Computed values

When a neutral Ni vacancy in NiHfO3 [R-3] (40-atom cell) is calculated with GGA-PBE, the avg. 1NN radial relaxation around the defect (+ outward, − inward) is 0.170 angstrom and the largest host-atom relaxation distance is 0.226 angstrom.
When a C-on-N substitution (next to 3 Al and 1 Sc) in ScAl₂N₃ [P6₃mc] (with 4.17% carbon) is calculated with r²SCAN, the cell length a is 3.249 angstrom, the c is 15.43 angstrom, the avg. dopant–NN distance (4 neighbors) is 2.046 angstrom and the change in average atomic volume is 0.614 %.
When the (111) Cs₂SeBr₆ surface [Fm3̄m] (slab thickness = 18.5 Å) is calculated with GGA-PBEsol, the valence band maximum below the vacuum level is 6.13 eV.
We ran PBE+D3(BJ) on a two-dimensional crystal of TiSnS₄ [C2/m] (layer count 3) (remark: doubtful) and found that its vacuum work function is 6.33 eV.
When a Mn-on-Si substitution (next to 4 C) in Ge₂SiC [P3m1] (substitution level 1/8) is calculated with DFT-LDA (remark: doubtful: it includes the strain energy of another functional's geometry), the substitutional energy is 1.14 eV.
When a N-on-O substitution (next to 3 Mg and 2 Zn) in MgZnO₂ [P6̄m2] (with 25% nitrogen) is calculated with SCAN, the calculated widest band gap in the vicinity of the Fermi level is 0.882 eV and the calculated HOMO-LUMO gap is 0.000 eV. In the lab, Mg0.5Zn0.5O (alloy) shows a band gap of 4.5 eV (film, metastable solid solution).
When the (112̄0) C₂Si surface [P3m1] (slab thickness = 7.4 Å) is calculated with PW91, the vacuum work function is 4.90 eV.
We ran PBEsol+D3(BJ) on a (110) slab of InSb (~9 Å thick, outermost Sb replaced by As) and found that its valence band maximum below the vacuum level is 4.71 eV.